First-principles data

With LAK on r2SCAN geometries, we obtain for an O atom (bonded to 1 In, 1 Ga and 1 Zn at 1.80 to 2.08 Å) in amorphous InGaZnO4 of low density (4.75 g/cm³) (defect-free, quenched sample 4) (remark: such values missed their lab check; a learned potential made the glass) an electric quadrupole coupling constant C_Q of the O-17 nucleus of 4.46 MHz. With r²SCAN, we obtain for an O atom (bonded to 1 In and 3 Zn; 3.17 Å from the defect) at an O vacancy holding one H (charge +1; as H on metal; the missing O was bonded to 1 In, 1 Ga and 1 Zn; nearest metals In at 1.8 Å, Zn at 2.5 Å, Ga at 2.6 Å, In at 3.2 Å and Zn at 3.4 Å) in amorphous multicomponent oxide with In, Ga and Zn cations in a mole ratio of 1:1:4 (remark: such values missed their lab check; a learned potential made the glass) an electric quadrupole coupling constant C_Q of the O-17 nucleus of 0.58 MHz and an EFG asymmetry parameter η of 0.33. Calculations on an O atom (bonded to 2 In and 2 Zn at 2.02 to 2.20 Å) (the higher in coupling of 2 such) in amorphous oxide of In and Zn in the atomic ratio 1:1 (pristine, quenched model 1) with r2SCAN with semicore states (remark: such values missed their lab check; a learned potential made the glass) yield an electric quadrupole coupling constant C_Q of the O-17 nucleus of -2.23 MHz. With r²SCAN, we obtain for an O atom (bonded to 2 In and 1 Ga; to 3 In and 1 Ga without the defect; 1.92 Å from the defect) at an O vacancy (charge +2; the missing O was bonded to 2 In, 1 Ga and 1 Zn; nearest metals In at 2.1 Å, In at 2.3 Å, Ga at 2.4 Å, Zn at 2.9 Å and Ga at 3.3 Å) in amorphous multicomponent oxide with In, Ga and Zn cations in a mole ratio of 3:1:2 (remark: such values missed their lab check; a learned potential made the glass; includes a lasting rearrangement of the glass) an electric quadrupole coupling constant C_Q of the O-17 nucleus of 4.06 MHz and an EFG asymmetry parameter η of 0.59. With HSE06 on r2SCAN geometries, we obtain for an O atom (bonded to 4 In; 3.47 Å from the defect) at interstitial H (charge +1; as a hydroxyl; nearest metals In at 2.6 Å, In at 2.6 Å, In at 2.7 Å, In at 3.2 Å and In at 3.5 Å) in amorphous multicomponent oxide with In, Ga and Zn cations in a mole ratio of 4:1:1 (remark: such values missed their lab check; a learned potential made the glass; the structure isn't a minimum in HSE06) an electric quadrupole coupling constant C_Q of the O-17 nucleus of 2.87 MHz. With LAK on r2SCAN geometries, we obtain for an O atom (bonded to 2 Ga and 1 Zn; 2.61 Å from the defect) at an O vacancy (charge 0; the missing O was bonded to 1 In and 2 Ga; nearest metals Ga at 1.3 Å, Ga at 1.7 Å, In at 2.5 Å, Ga at 3.1 Å and Ga at 3.4 Å) in amorphous multicomponent oxide with In, Ga and Zn cations in a mole ratio of 1:4:1 (remark: such values missed their lab check; a learned potential made the glass) an electric quadrupole coupling constant C_Q of the O-17 nucleus of 5.80 MHz. With r2SCAN with semicore states, we obtain for an O atom (bonded to 1 In and 2 Ga at 1.87 to 2.20 Å) in amorphous multicomponent oxide with In, Ga and Zn cations in a mole ratio of 1:3:2 (pristine, quenched model 1) (remark: such values missed their lab check; a learned potential made the glass) an electric quadrupole coupling constant C_Q of the O-17 nucleus of 4.90 MHz. With HSE06 on r2SCAN geometries, we obtain for an O atom (bonded to 1 In, 1 Ga and 2 Zn; 3.41 Å from the defect) at an O vacancy (charge 0; the missing O was bonded to 3 In and 1 Ga; nearest metals In at 2.0 Å, In at 2.1 Å, In at 2.3 Å, Ga at 2.6 Å and In at 3.5 Å) in amorphous multicomponent oxide with In, Ga and Zn cations in a mole ratio of 5:1:3 (remark: such values missed their lab check; a learned potential made the glass; it may ionize in a larger cell) an electric quadrupole coupling constant C_Q of the O-17 nucleus of 3.54 MHz.